atomic N adsorbed on Si(111), with one OH on each top Si atom, 0.87 adsorbates per nm²; r²SCAN+rVV10 (remark: a self-trapped state could be lower; the gap nearly closes, so it's sensitive to the cell and method; an idealized termination; a bond of the surface opens); shortest bond length between an N atom of the adsorbate and an Si atom of the surface: 1.75 Å
low-density a-InGaZnO$_4$ (ρ = 4.75 g/cm³), O atom (neighbours Zn at 1.89 Å (which has 3 O), Zn at 1.96 Å (4 O), Zn at 2.00 Å (4 O), Zn at 2.04 Å (4 O); 2.74 Å from the defect) at an O vacancy (charge +2; the missing O was bonded to 1 In and 3 Zn; nearest metals Zn at 2.0 Å, Zn at 2.5 Å, In at 2.5 Å, Zn at 2.9 Å and Zn at 3.2 Å); r²SCAN ΔSCF (remark: not checked against measurements; a learned potential made the glass; without the cell's charged background, about 0.2 eV higher per unit of positive charge); XPS chemical shift ΔE$_b$ of the O 1s level relative to its mean in the defect-free film: 0.11 eV
Hf atom inserted into amorphous Ru$_{46}$W$_{28}$N$_{26}$, initially placed in the largest voids and relaxed, averaged over sites; PBEsol on r²SCAN geometries (remark: the same calculation in r2SCAN missed its lab check; a learned potential made the glass; single hops understate the barrier to diffusion); activation energy of the lowest-barrier elementary jump: 1.81 eV; solution energy at the easiest hop's saddle against bulk Hf: -0.26 eV
SiO$_2$ (silica) (P4$_1$2$_1$2), low-cristobalite structure, pulled along [100], all other stress components zero; RPBE; true stress in tension at 1% strain: 0.62 GPa; true stress in tension at 2.5% strain: 1.64 GPa; true stress in tension at 3.8% strain: 2.45 GPa; true stress in tension at 5% strain: 3.20 GPa; true stress in tension at 6.2% strain: 4.69 GPa; true stress in tension at 6.6% strain: 5.19 GPa